First-principles data

polar orthorhombic (Pca21) ZrO2 with Sc on 6.25% of the cation sites and compensating vacancies on 1.56% of the O sites, (111) film at +3% biaxial strain, one quasi-random Zr30Sc2O63 cell, single domain, axis 1 the long one and 3 along the polarization as counted from fluorite | DFT-LDA (remark: not checked against measurements) | effective d<sub>33</sub> of a film clamped by its substrate, along the film normal: 14.02 pm/V